{"compound": "Au3PdBa2Sb4", "space_group": "No. 115", "system": "Sb-121 Mossbauer data", "method": "r2SCAN+rVV10", "average isomer shift relative to InSb [mm/s]": -0.66}
{"compound": "La2SbS", "space_group": "No. 164", "system": "Sb-121 Mossbauer data", "method": "r2SCAN+rVV10", "average isomer shift relative to InSb [mm/s]": 1.04}
{"compound": "Ca5Sb3F", "space_group": "I4/mcm", "system": "121Sb Mössbauer spectrum", "method": "r2SCAN+rVV10", "average isomer shift relative to InSb [mm/s]": 1.51}
{"compound": "PdMnSb6", "space_group": "No. 12", "system": "Sb-121 Mossbauer data", "method": "r2SCAN+rVV10", "average isomer shift relative to InSb [mm/s]": -1.34}
{"compound": "RuMnSb6", "space_group": "No. 12", "system": "Sb-121 Mossbauer data", "method": "r2SCAN+rVV10", "average isomer shift relative to InSb [mm/s]": -0.57}
{"compound": "GaK3Cs6Sb4", "space_group": "No. 194", "system": "Sb-121 Mossbauer data", "method": "r2SCAN+rVV10", "average isomer shift relative to InSb [mm/s]": 0.80}
{"compound": "Pt3NiSr2Sb4", "space_group": "No. 115", "system": "Sb-121 Mossbauer data", "method": "r²SCAN", "average isomer shift relative to InSb [mm/s]": 0.63}
{"compound": "CrYSb3", "space_group": "No. 57", "system": "Sb-121 Mossbauer data", "method": "r²SCAN", "average isomer shift relative to InSb [mm/s]": -0.29}
{"compound": "RhNi3Ca2Sb4", "space_group": "No. 115", "system": "Sb-121 Mossbauer data", "method": "r²SCAN", "average isomer shift relative to InSb [mm/s]": 1.12}
{"compound": "Bi2Ba3Sb4", "space_group": "No. 12", "system": "Sb-121 Mossbauer data", "method": "r2SCAN+rVV10", "average isomer shift relative to InSb [mm/s]": -1.95}
{"compound": "Y4SnSb2Se", "space_group": "P2/m", "system": "121Sb Mössbauer spectrum", "method": "r2SCAN+rVV10", "average isomer shift relative to InSb [mm/s]": 1.49}
{"compound": "La4Sb3O4", "space_group": "Amm2", "system": "121Sb Mössbauer spectrum", "method": "r²SCAN", "average isomer shift relative to InSb [mm/s]": -0.64}
{"compound": "SrPdCuSb2", "space_group": "P4/nmm", "system": "121Sb Mössbauer spectrum", "method": "r²SCAN", "average isomer shift relative to InSb [mm/s]": 0.34}
{"compound": "Ba3Pd4Sb4", "space_group": "C2/m", "system": "121Sb Mössbauer spectrum", "method": "r2SCAN+rVV10", "average isomer shift relative to InSb [mm/s]": 1.00}
{"compound": "CuLaSb2", "space_group": "No. 129", "system": "Sb-121 Mossbauer data", "method": "r2SCAN+rVV10", "average isomer shift relative to InSb [mm/s]": 0.18}
{"compound": "InNaK2Sb2", "space_group": "No. 64", "system": "Sb-121 Mossbauer data", "method": "r2SCAN+rVV10", "average isomer shift relative to InSb [mm/s]": 0.46}